First-principles data

When interstitial C in zinc-blende InSb in F-43m is calculated with r2SCAN+rVV10, the distance from the C atom to its nearest neighbour, Sb (charge +1) is 2.10 Å.
When C on Te's site in rhombohedral Sb2Te3 in R-3m (on the 6c site with 3 Sb neighbours at a mean 3.00 Å) is calculated with DD-RSH-CAM, the distance from the C atom to its nearest neighbour, Sb (charge -2) is 2.13 Å and the displacement of the C atom from the lattice site (charge -2) is 0.83 Å.